Computed values

We ran PET-OMAD-S (machine-learned potential) on cesium palladium platinum telluride (Cs4PdPtTe4) (C2/m) and found that its VRH shear modulus G is 7.45 GPa, its modulus of elasticity (Hill average) is 20.08 GPa, its maximum phonon frequency at Γ (simulation cell) is 196.4 cm-1, its Cs2PdTe2–Cs2PtTe2 mixing energy (Immm endmembers as reference) is -0.128 meV atom⁻¹, its Poisson's ratio from the Hill-averaged bulk and shear moduli is 0.348 and its longitudinal sound speed in the polycrystalline material is 2.304 km s⁻¹.
When TaNbP4 (P1) is calculated with DFT-r2SCAN, the VRH shear modulus G is 116.7 GPa, the modulus of elasticity (Hill average) is 283.6 GPa, the Poisson's ratio from the Hill-averaged bulk and shear moduli is 0.215, the longitudinal sound speed in the polycrystalline material is 6.839 km s⁻¹, the vt (polycrystal) is 4.121 km s⁻¹ and the Debye temperature from elastic constants is 538.2 K.
We ran SevenNet-0 (machine-learned potential) on sodium silver thallium selenide (NaAg2TlSe2) (P-3m1) and found that its VRH shear modulus G is 6.40 GPa, its modulus of elasticity (Hill average) is 17.85 GPa, its stiffness matrix element C11 is 59.31 GPa, its stiffness matrix element C12 is 48.12 GPa, its stiffness matrix element C13 is 18.57 GPa and its stiffness matrix element C33 is 22.45 GPa.
We ran PET-OMat-S (machine-learned potential) on Nb8InHgAl2C4 (Imm2) and found that its VRH shear modulus G is 92.57 GPa, its modulus of elasticity (Hill average) is 231.6 GPa, its maximum phonon frequency at Γ (simulation cell) is 635.1 cm-1, its Nb4HgAlC2–Nb4InAlC2 mixing energy (P-6m2 endmembers as reference) is -1.356 meV atom⁻¹, its Poisson's ratio from the Hill-averaged bulk and shear moduli is 0.251 and its longitudinal sound speed in the polycrystalline material is 5.975 km s⁻¹.
When V2GaC (R3m) is calculated with MACE-MPA-0 (machine-learned potential), the VRH shear modulus G is 83.53 GPa, the modulus of elasticity (Hill average) is 214.1 GPa, the stiffness matrix element C11 is 307.1 GPa, the stiffness matrix element C12 is 113.8 GPa, the stiffness matrix element C13 is 115.8 GPa and the stiffness matrix element C33 is 197.5 GPa.
When AlBaGa6InSr (Imm2) is calculated with PET-OMat-S (machine-learned potential), the VRH shear modulus G is 20.90 GPa, the modulus of elasticity (Hill average) is 54.24 GPa, the maximum phonon frequency at Γ (simulation cell) is 306.5 cm-1, the BaSrGa6Al2–BaSrGa6In2 mixing energy (P4mm endmembers as reference) is -0.227 meV atom⁻¹, the Poisson's ratio from the Hill-averaged bulk and shear moduli is 0.298 and the longitudinal sound speed in the polycrystalline material is 3.634 km s⁻¹.
When Cd2MgS2Te (Cm) is calculated with DFT-PBEsol, the VRH shear modulus G is 15.77 GPa, the modulus of elasticity (Hill average) is 43.00 GPa, the Poisson's ratio from the Hill-averaged bulk and shear moduli is 0.363, the longitudinal sound speed in the polycrystalline material is 4.029 km s⁻¹, the vt (polycrystal) is 1.869 km s⁻¹ and the Debye temperature from elastic constants is 208.8 K.
When Y2AgSn (P4/mmm) is calculated with PET-MAD-S 1.6 (machine-learned potential), the VRH shear modulus G is 24.75 GPa, the modulus of elasticity (Hill average) is 65.41 GPa, the stiffness matrix element C11 is 94.63 GPa, the stiffness matrix element C12 is 28.84 GPa, the stiffness matrix element C13 is 56.04 GPa and the stiffness matrix element C33 is 79.89 GPa.
When the Mg-Ni-Au compound Mg4NiAu2 (R-3m) is calculated with PET-OMat-S (machine-learned potential), the VRH shear modulus G is 28.18 GPa, the modulus of elasticity (Hill average) is 74.20 GPa, the stiffness matrix element C11 is 108.5 GPa, the stiffness matrix element C12 is 54.94 GPa, the stiffness matrix element C13 is 44.07 GPa and the stiffness matrix element C33 is 105.3 GPa.
We ran rev-vdW-DF2 on cadmium vanadium oxide (CdVO3) (P-1) and found that its VRH shear modulus G is 15.93 GPa, its modulus of elasticity (Hill average) is 41.47 GPa, its maximum phonon frequency at Γ (simulation cell) is 939.1 cm-1, its Poisson's ratio from the Hill-averaged bulk and shear moduli is 0.301, its longitudinal sound speed in the polycrystalline material is 3.381 km s⁻¹ and its vt (polycrystal) is 1.802 km s⁻¹.
When the Ir-Co-Ni compound IrCo5Ni (I4mm) is calculated with MACE-MPA-0 (machine-learned potential), the VRH shear modulus G is 107.9 GPa, the modulus of elasticity (Hill average) is 277.5 GPa, the stiffness matrix element C11 is 378.2 GPa, the stiffness matrix element C12 is 104.6 GPa, the stiffness matrix element C13 is 174.3 GPa and the stiffness matrix element C33 is 281.7 GPa.
We ran DFT-PBEsol on AsIn3P2 (P63mc) and found that its VRH shear modulus G is 29.91 GPa, its modulus of elasticity (Hill average) is 77.42 GPa, its stiffness matrix element C11 is 106.2 GPa, its stiffness matrix element C12 is 46.19 GPa and its stiffness matrix element C13 is 34.05 GPa.
When V5Al4 (I4/mmm) is calculated with PET-OMat-S (machine-learned potential), the VRH shear modulus G is 58.56 GPa, the modulus of elasticity (Hill average) is 153.4 GPa, the stiffness matrix element C11 is 197.9 GPa, the stiffness matrix element C12 is 90.85 GPa, the stiffness matrix element C13 is 118.0 GPa and the stiffness matrix element C33 is 160.2 GPa.
We ran PET-MAD-S 1.6 (machine-learned potential) on the Ba-Ca-Pd compound BaCa3Pd (P63/mmc) and found that its VRH shear modulus G is 10.30 GPa, its modulus of elasticity (Hill average) is 25.93 GPa, its stiffness matrix element C11 is 30.95 GPa, its stiffness matrix element C12 is 9.63 GPa, its stiffness matrix element C13 is 11.67 GPa and its stiffness matrix element C33 is 33.46 GPa.
We ran PET-MAD-S 1.6 (machine-learned potential) on strontium indium gallium sulfide (Sr2In3GaS8) (P222) and found that its VRH shear modulus G is 20.23 GPa, its modulus of elasticity (Hill average) is 51.03 GPa, its maximum phonon frequency at Γ (simulation cell) is 363.0 cm-1, its SrIn2S4–SrGa2S4 mixing energy (I422 endmembers as reference) is 7.117 meV atom⁻¹, its Poisson's ratio from the Hill-averaged bulk and shear moduli is 0.261 and its longitudinal sound speed in the polycrystalline material is 4.000 km s⁻¹.
We ran DFT (LDA) on lead tin sulfide (Pb6SnS7) (R-3) and found that its VRH shear modulus G is 37.85 GPa, its modulus of elasticity (Hill average) is 95.26 GPa, its stiffness matrix element C11 is 113.6 GPa, its stiffness matrix element C12 is 32.67 GPa and its stiffness matrix element C13 is 50.54 GPa.
We ran PET-OMat-S (machine-learned potential) on the Ca-Au-Zn compound Ca5AuZn4 (P4/mmm) and found that its VRH shear modulus G is 20.82 GPa, its modulus of elasticity (Hill average) is 51.80 GPa, its stiffness matrix element C11 is 56.19 GPa, its stiffness matrix element C12 is 22.83 GPa, its stiffness matrix element C13 is 23.23 GPa and its stiffness matrix element C33 is 52.72 GPa.
When Ca6HfS8 (Fm-3m) is calculated with DFT-r2SCAN, the VRH shear modulus G is 37.86 GPa, the modulus of elasticity (Hill average) is 92.51 GPa, the stiffness matrix element C11 is 119.3 GPa, the stiffness matrix element C12 is 23.41 GPa, the stiffness matrix element C44 is 32.30 GPa and the Poisson's ratio from the Hill-averaged bulk and shear moduli is 0.222.
We ran PET-OMat-S+D3(BJ) (machine-learned potential) on Ga5InSe5Te (Cm) and found that its VRH shear modulus G is 16.03 GPa, its modulus of elasticity (Hill average) is 40.24 GPa and its Poisson's ratio from the Hill-averaged bulk and shear moduli is 0.256.
We ran PET-MAD-S 1.6 (machine-learned potential) on As5LaPY5 (Cm) and found that its VRH shear modulus G is 52.72 GPa, its modulus of elasticity (Hill average) is 127.5 GPa, its maximum phonon frequency at Γ (simulation cell) is 252.4 cm-1, its LaY5As6–LaY5P6 mixing energy (C2/m endmembers as reference) is 0.014 meV atom⁻¹, its Poisson's ratio from the Hill-averaged bulk and shear moduli is 0.209 and its longitudinal sound speed in the polycrystalline material is 5.132 km s⁻¹.
We ran PET-MAD-S 1.6 (machine-learned potential) on Ba4Br5Sb (C2/m) and found that its VRH shear modulus G is 7.94 GPa, its modulus of elasticity (Hill average) is 21.17 GPa, its Poisson's ratio from the Hill-averaged bulk and shear moduli is 0.333, its longitudinal sound speed in the polycrystalline material is 2.684 km s⁻¹, its vt (polycrystal) is 1.345 km s⁻¹ and its Debye temperature from elastic constants is 130.8 K.
We ran PET-OMat-S (machine-learned potential) on the W-Rh-Al compound WRh3Al2 (P4/mmm) and found that its VRH shear modulus G is 127.4 GPa, its modulus of elasticity (Hill average) is 321.4 GPa, its stiffness matrix element C11 is 416.7 GPa, its stiffness matrix element C12 is 109.5 GPa, its stiffness matrix element C13 is 162.6 GPa and its stiffness matrix element C33 is 324.9 GPa.
When the Ta-W compound Ta5W3 (R32) is calculated with EAM (force field), the VRH shear modulus G is 89.25 GPa, the modulus of elasticity (Hill average) is 236.5 GPa, the maximum phonon frequency at Γ (simulation cell) is 246.1 cm-1, the mixing energy relative to W and Ta in the Pm-3n structure is -10.27 meV atom⁻¹, the Poisson's ratio from the Hill-averaged bulk and shear moduli is 0.325 and the longitudinal sound speed in the polycrystalline material is 4.456 km s⁻¹.
When Al2In3N3P2 (Cm) is calculated with DFT-PBEsol, the VRH shear modulus G is 50.02 GPa, the modulus of elasticity (Hill average) is 130.4 GPa, the Poisson's ratio from the Hill-averaged bulk and shear moduli is 0.304, the calculated Vickers hardness (empirical relation) is 7.553 GPa, the longitudinal sound speed in the polycrystalline material is 5.941 km s⁻¹ and the vt (polycrystal) is 3.153 km s⁻¹.
We ran SevenNet-0 (machine-learned potential) on HfNi4P4TiZr (Pm) and found that its VRH shear modulus G is 59.21 GPa, its modulus of elasticity (Hill average) is 158.5 GPa, its maximum phonon frequency at Γ (simulation cell) is 385.8 cm-1, its Poisson's ratio from the Hill-averaged bulk and shear moduli is 0.338, its longitudinal sound speed in the polycrystalline material is 5.846 km s⁻¹ and its vt (polycrystal) is 2.889 km s⁻¹.
When CdHg2Se3 (Cc) is calculated with Stillinger-Weber (force field), the VRH shear modulus G is 22.48 GPa, the modulus of elasticity (Hill average) is 58.97 GPa, the Poisson's ratio from the Hill-averaged bulk and shear moduli is 0.312, the longitudinal sound speed in the polycrystalline material is 3.329 km s⁻¹, the vt (polycrystal) is 1.740 km s⁻¹ and the Debye temperature from elastic constants is 190.9 K.
When Fe2PtNi5 (Pbam) is calculated with EAM (force field), the VRH shear modulus G is 64.48 GPa, the modulus of elasticity (Hill average) is 172.4 GPa, the maximum phonon frequency at Γ (simulation cell) is 303.4 cm-1, the Poisson's ratio from the Hill-averaged bulk and shear moduli is 0.337, the longitudinal sound speed in the polycrystalline material is 4.872 km s⁻¹ and the vt (polycrystal) is 2.414 km s⁻¹.
We ran PET-OMat-S (machine-learned potential) on niobium tin gold carbide (Nb4SnAuC2) (C2/m) and found that its VRH shear modulus G is 77.96 GPa, its modulus of elasticity (Hill average) is 202.2 GPa, its maximum phonon frequency at Γ (simulation cell) is 651.0 cm-1, its Poisson's ratio from the Hill-averaged bulk and shear moduli is 0.297, its longitudinal sound speed in the polycrystalline material is 5.359 km s⁻¹ and its vt (polycrystal) is 2.880 km s⁻¹.
When In3P2Sb (Cmc21) is calculated with DFT-PBEsol, the VRH shear modulus G is 26.24 GPa, the modulus of elasticity (Hill average) is 68.14 GPa, the Poisson's ratio from the Hill-averaged bulk and shear moduli is 0.298, the calculated Vickers hardness (empirical relation) is 3.962 GPa, the longitudinal sound speed in the polycrystalline material is 4.196 km s⁻¹ and the vt (polycrystal) is 2.250 km s⁻¹.
When AsPPd6Pt2 (Cm) is calculated with PET-MAD-S 1.6 (machine-learned potential), the VRH shear modulus G is 46.84 GPa, the modulus of elasticity (Hill average) is 128.1 GPa, the maximum phonon frequency at Γ (simulation cell) is 291.2 cm-1, the PtPd3P–PtPd3As mixing energy (C2/m endmembers as reference) is 3.795 meV atom⁻¹, the Poisson's ratio from the Hill-averaged bulk and shear moduli is 0.367 and the longitudinal sound speed in the polycrystalline material is 4.304 km s⁻¹.
When the Co-Pt-Ni-Al compound Co2Pt2NiAl (P4mm) is calculated with EAM (force field) (remark: doubtful: it relaxed to a cell whose proportions differ from the given one's by over 8%), the VRH shear modulus G is 52.89 GPa, the modulus of elasticity (Hill average) is 142.1 GPa, the stiffness matrix element C11 is 237.9 GPa, the stiffness matrix element C12 is 89.85 GPa, the stiffness matrix element C13 is 129.6 GPa and the stiffness matrix element C33 is 183.5 GPa.
When CsSeTeTi (Cc) is calculated with DFT-HSE06, the VRH shear modulus G is 5.01 GPa, the modulus of elasticity (Hill average) is 13.12 GPa, the largest local magnetic moment (spin contribution) is 0.906 Bohr magnetons, the CsTiTe2–CsTiSe2 mixing energy (C2/c endmembers as reference) is 2.564 meV atom⁻¹, the Poisson's ratio from the Hill-averaged bulk and shear moduli is 0.311 and the longitudinal sound speed in the polycrystalline material is 2.137 km s⁻¹.